Simulation summary

r²SCAN predicts that BaSrIrZn6 (#156) has a bulk modulus of 37 GPa.

LDA gives Sr2ZnO2I2 (#12) a bulk modulus of 46 GPa.

PET-OMat-S (machine-learned potential) predicts that VRuNiSi3 (#160) has a bulk modulus of 171 GPa.

r²SCAN gives Cd5HgSe4Te2 (P3m1) a bulk modulus of 47 GPa.